Calculated properties

Task: estimate the r²SCAN result for Ti6GaSi (space group Pm-3).
Answer: density of states within about 0.2 eV of the Fermi energy 1.313 states/eV per atom

Q: What does PBEsol+SOC give for Fe3Ni3Sb2As (space group P-6) (remark: not the ground state)?
A: The density of states within about 0.2 eV of the Fermi energy is 0.894 states/eV per atom, the maximum site-projected spin moment is 2.475 μB and the magnitude of the largest atomic orbital magnetic moment is 0.084 μB.

Task: estimate the LDA result for LaScCu2 (space group Fm-3m).
Answer: density of states within about 0.2 eV of the Fermi energy 1.008 states/eV per atom

Q: What does rev-vdW-DF2 give for Al5N2As3 (space group Imm2)?
A: The density of states within about 0.2 eV of the Fermi energy is 0.051 states/eV per atom.

Q: What does HSE give for Cr3Si-type Nb3Si (+2% biaxial strain in the (001) plane)?
A: The density of states within about 0.2 eV of the Fermi energy is 0.941 states/eV per atom.

Task: estimate the HSE result for HfSn2 (space group Cmcm) (-2.25% biaxial strain in the (001) plane).
Answer: density of states within about 0.2 eV of the Fermi energy 0.279 states/eV per atom, strain energy per atom 10.54 meV per atom and average of the two in-plane principal stresses (tension taken as positive) -3.436 GPa

Task: estimate the LDA result for Ta3W2 (space group I4/mmm) (on the lattice of Ta3Nb2).
Answer: density of states within about 0.2 eV of the Fermi energy 0.940 states/eV per atom

Q: What does r²SCAN give for MoPt8 (space group I4/mmm)?
A: The density of states within about 0.2 eV of the Fermi energy is 0.960 states/eV per atom.

Task: estimate the LDA+U result for NdNi4Cd (space group F-43m).
Answer: density of states within about 0.2 eV of the Fermi energy 0.797 states/eV per atom, spin polarization ratio near the Fermi energy 6.18 % and maximum site-projected spin moment 2.884 μB

Q: What does GGA-PBEsol give for La3GaO (space group Pm-3m)?
A: The density of states within about 0.2 eV of the Fermi energy is 0.630 states/eV per atom, the Hill-averaged shear modulus G_H is 37.67 GPa, the polycrystalline Young's modulus (Hill) is 96.78 GPa, the elastic modulus C11 is 144.3 GPa, the elastic modulus C12 is 40.12 GPa and the elastic modulus C44 is 30.25 GPa.

Q: What does r2SCAN+rVV10 give for Hf2TiRh (space group P4/mmm)?
A: The density of states within about 0.2 eV of the Fermi energy is 1.179 states/eV per atom and the avg. Fermi velocity v_F is 2.744 10⁵ m/s.

Task: estimate the GGA-PBEsol result for SrPdMg (space group P-6m2).
Answer: density of states within about 0.2 eV of the Fermi energy 0.426 states/eV per atom, avg. Fermi velocity v_F 6.410 10⁵ m/s, Hill-averaged shear modulus G_H 13.08 GPa, polycrystalline Young's modulus (Hill) 35.44 GPa, elastic modulus C11 67.41 GPa and elastic modulus C12 52.11 GPa

Q: What does r²SCAN give for Ti2CuIn (space group P4/mmm) (on the lattice of Ti2PdIn)?
A: The density of states within about 0.2 eV of the Fermi energy is 0.592 states/eV per atom, the avg. Fermi velocity v_F is 4.229 10⁵ m/s and the spin polarization ratio near the Fermi energy is 24.44 %.

Task: estimate the HSE result for Sc2CH2 (space group P-3m1) (-0.5% biaxial strain in the (0001) plane).
Answer: density of states within about 0.2 eV of the Fermi energy 0.078 states/eV per atom, strain energy per atom 0.506 meV per atom and average of the two in-plane principal stresses (tension taken as positive) -1.529 GPa

Task: estimate the optPBE-vdW result for Ir2NiAu2 (space group R-3m).
Answer: density of states within about 0.2 eV of the Fermi energy 1.094 states/eV per atom, spin polarization ratio near the Fermi energy -11.97 % and maximum site-projected spin moment 0.176 μB

Q: What does GGA-PBEsol give for BaCrNiAs2 (space group I-4m2) (+3.6% biaxial strain in the (100) plane, other dimensions held)?
A: The density of states within about 0.2 eV of the Fermi energy is 0.552 states/eV per atom, the spin polarization ratio near the Fermi energy is 71.02 %, the maximum site-projected spin moment is 2.215 μB, the strain energy per atom is 25.12 meV per atom and the average of the two in-plane principal stresses (tension taken as positive) is 5.165 GPa.

Q: What does AM05 give for Ir2CuZn (space group C2/m)?
A: The density of states within about 0.2 eV of the Fermi energy is 0.903 states/eV per atom and the avg. Fermi velocity v_F is 3.238 10⁵ m/s.

Q: What does HSE give for La2Ag4ZnIn3 (space group Amm2) (+4.5% shear strain between [100] and [010]) (remark: doubtful)?
A: The density of states within about 0.2 eV of the Fermi energy is 0.511 states/eV per atom.

Task: estimate the r2SCAN+rVV10 result for Nb2Pd (space group Fmmm) (+1% biaxial strain in the (100) plane).
Answer: density of states within about 0.2 eV of the Fermi energy 0.696 states/eV per atom, avg. Fermi velocity v_F 5.271 10⁵ m/s, strain energy per atom 1.838 meV per atom and average of the two in-plane principal stresses (tension taken as positive) 1.776 GPa

Q: What does HSE12s give for NiAgSn (space group I4/mmm)?
A: The density of states within about 0.2 eV of the Fermi energy is 0.465 states/eV per atom.

Task: estimate the SG4 result for MoTa2NbC4 (space group Pmmm).
Answer: density of states within about 0.2 eV of the Fermi energy 0.392 states/eV per atom

Q: What does OFR2 give for L12 TiIr3 (space group Pm-3m) (-1% biaxial strain in the (001) plane)?
A: The density of states within about 0.2 eV of the Fermi energy is 0.661 states/eV per atom, the avg. Fermi velocity v_F is 4.910 10⁵ m/s, the strain energy per atom is 4.449 meV per atom and the average of the two in-plane principal stresses (tension taken as positive) is -4.902 GPa.

Q: What does rev-vdW-DF2 give for Al3N2Sb (space group P3m1) (on the lattice of Al3N2As)?
A: The density of states within about 0.2 eV of the Fermi energy is 0.422 states/eV per atom.

Q: What does r²SCAN give for MgY3C (space group Pm-3m) (+2% uniaxial strain along [110])?
A: The density of states within about 0.2 eV of the Fermi energy is 1.209 states/eV per atom, the strain energy per atom is 2.918 meV per atom and the uniaxial stress σ (positive in tension) is 1.950 GPa.

Q: What does LDA give for HfTiCu (space group P4/nmm)?
A: The density of states within about 0.2 eV of the Fermi energy is 0.649 states/eV per atom.

Task: estimate the HISS+SOC result for Ti3C2 (space group C2/m).
Answer: density of states within about 0.2 eV of the Fermi energy 0.316 states/eV per atom

Task: estimate the HISS+SOC result for ZrVSn (space group P4/nmm).
Answer: density of states within about 0.2 eV of the Fermi energy 0.358 states/eV per atom

Task: estimate the WC result for ordered Hf0.5Zr1.5Pd (space group P4mm) (at 2 GPa).
Answer: density of states within about 0.2 eV of the Fermi energy 0.708 states/eV per atom

Q: What does r²SCAN give for TaNiSb (space group P63/mmc) (remark: doubtful)?
A: The density of states within about 0.2 eV of the Fermi energy is 0.678 states/eV per atom and the bare c-axis plasma frequency ω_p,c is 3.350 eV.

Q: What does HSE give for SrCaPtCu (space group F-43m) (on the lattice of SrCaPtAu)?
A: The density of states within about 0.2 eV of the Fermi energy is 0.412 states/eV per atom and the avg. Fermi velocity v_F is 7.064 10⁵ m/s.

Q: What does r2SCAN+D3(BJ)-ATM give for ZnHfPtPd (space group F-43m)?
A: The density of states within about 0.2 eV of the Fermi energy is 0.470 states/eV per atom and the avg. Fermi velocity v_F is 6.201 10⁵ m/s.

Task: estimate the optB88-vdW result for BaAu3Ga (space group I4mm) (on the lattice of BaAu3Si).
Answer: density of states within about 0.2 eV of the Fermi energy 0.470 states/eV per atom